gallium zinc oxide (amorphous, 5 Ga per 1 Zn), Ga atom (bonded to 5 O; 3.93 Å from the defect) at interstitial H (charge +1; as a hydroxyl; nearest metals Ga at 2.5 Å, Ga at 2.5 Å, Ga at 2.8 Å, Zn at 3.1 Å and Zn at 3.3 Å); HSE06 on r²SCAN geometries (remark: such values missed their lab check; a learned potential made the glass); quadrupole coupling C_Q of ⁷¹Ga: 20.7 MHz